First-principles data

crystal	space group	system	functional	remark	result
Sc2SeS2	Immm, #71	-	r2SCAN	-	average volume per atom 22.8 Å^3/atom
Mg5TeSe4	I-4m2	Mg migration by the interstitial mechanism, charge: 2, path: the easiest	r²SCAN+rVV10 on a learned potential's paths	-	migration energy barrier 0.23 eV
In7AlAs8	F-43m, #216	O(As) defect, 16e site, x = 0.88, y = 0.88, z = 0.88, in the growth limit that most favours the defect	r²SCAN+rVV10 with HSE06 band edges	-	defect formation energy at mid-gap 3.26 eV
LaMoN3(11-20) surface	R3c, #161	top layer a half-occupied layer of N, then a half-occupied layer of N and N, from the bulk band edges	r2SCAN	-	E_vac − E_CBM 3.91 eV
TmFeO3(001) surface	Pnma, #62	top layer 2 O, then O, from the bulk band edges	HSE06	4f levels left out	ionization potential (IP) 6.64 eV
4H-SiC	-	S(C)–Si(C) center	r2SCAN	-	transition level ε(+2/+1) measured from the VBM 2.09 eV; transition level ε(+1/0) measured from the VBM 2.34 eV
Hf2Ni3Rh3	Pmmm	(001) surface, ending in HfNi over NiRh	r2SCAN	-	E_vac − EF 4.09 eV
ScZrN2	P4/mmm	dilute In solute	r2SCAN	it replaces Sc; with a chemical potential of -3.49 eV for the replaced atom	impurity solution energy relative to its pure element 2.01 eV
skippenite (Bi2TeSe2)	-	F(Te) defect	DD-RSH-CAM	-	transition level ε(+1/-1) measured from the VBM 0.84 eV; transition level ε(+1/-1) measured down from the CBM 0.24 eV
Ba2Cu2O3	C2/m	(001) surface, ending in O over Ba	r2SCAN	The ionisation energy lies outside the usual range, so it may be wrong	change in distance of the outermost O atoms from the slab midplane on relaxation -1.93 Å
In2Se2S	I41md	S on In's site	r²SCAN+rVV10 with HSE06 band edges	From another starting structure this defect rearranged the whole cell, so a lower form exists, its energies are upper limits, and its levels may be wrong	transition level ε(+1/0) measured from the VBM 0.55 eV; transition level ε(+1/0) measured down from the CBM 1.80 eV; transition level ε(0/-1) measured from the VBM 0.99 eV; transition level ε(0/-1) measured down from the CBM 1.36 eV
CuScHfSe4	Imma, #74	N(Se) defect, 8h site at (0, 0.01, 0.25)	HSE06	-	transition level ε(0/-1) measured from the VBM 0.00 eV; transition level ε(0/-1) measured down from the CBM 0.59 eV